First-principles data

| Formula | Symmetry | System | Method | Remark | Theoretical VBM–CBM gap [eV] | expt. |
|---|---|---|---|---|---|---|
| NaLiSn2I6 | R3 | - | HISS+SOC | - | 2.52 | - |
| ZrRhPdAl | F-43m | - | rev-vdW-DF2 | - | 0.00 | - |
| SiHF3 | #36 | at 1.5 GPa | DD-r²SCANH | - | 13.94 | - |
| alpha-VIr | #65 | +2.4% uniaxial strain along [010] | DFT (LDA) | - | 0.00 | - |
| B1 SrO | - | -1.6% biaxial strain in the (001) plane | hybrid DFT (HSE06) | - | 4.71 | unstrained SrO (Fm-3m): band gap 5.77 eV |
| ordered MgCuAs0.5P0.5 | #74 | - | rVV10 | - | 0.00 | - |
| InGaO3 | #54 | on the lattice of BiGaO3 | hybrid DFT (HSE06) | - | 2.30 | unstrained InGaO3 (β-Ga2O3 type, C2/m): band gap 3.3 eV (approximate) |
| CaAlAg4 | F-43m | - | DFT (PBEsol) | - | 0.00 | - |
| RhAsSe | #198 | -1.5% biaxial strain in the (111) plane | MN12-SX | - | 1.81 | - |
| CaZn4 | #139 | - | DFT (LDA) | - | 0.00 | - |
| CaGaAlSe4 | Cmcm | - | DFT (PBEsol) | - | 0.89 | - |
| Ba2ZnO2Br2 | #12 | on the lattice of Sr2ZnO2Br2 | hybrid DFT (HSE06) | - | 5.61 | - |
| PdGa2 | #225 | - | hybrid DFT (HSE06) | - | 0.00 | - |
| FeV | #221 | -2% biaxial strain in the (001) plane | rSCAN | doubtful | 0.00 | - |
| NaInS2 | #164 | - | HSE12 | - | 3.30 | NaInS2 (R-3m): band gap 2.3 eV |
| In5GaAs6 | #157 | - | evGW@r²SCAN | - | 0.43 | - |
| Cs2O | Fm-3m | - | DFT (r2SCAN) | - | 2.01 | Cs2O (R-3m): band gap 2.0 eV (approximate) |
| Mg3Hf3Ir3InGa2 | #44 | - | DFT (r2SCAN) | - | 1.11 | - |
| ordered Mg0.5Hg0.5SnAs1.5P0.5 | #1 | +2.25% biaxial strain in the (001) plane, other dimensions held | PBEsol0+SOC | - | 1.01 | - |
| ordered LiMg0.5Cd0.5Bi | #115 | - | hybrid DFT (HSE06) | - | 0.32 | - |
| Zr3Co | #63 | - | hybrid DFT (HSE06) | - | 0.00 | - |
| ZrMoS3Te | #156 | - | r²SCAN+rVV10+SOC | - | 0.00 | - |
| SrCaPt2Ga | #44 | -0.5% biaxial strain in the (010) plane | DFT (LDA) | - | 0.00 | - |
| Mg2SO | #65 | - | hybrid DFT (HSE06) | - | 3.28 | - |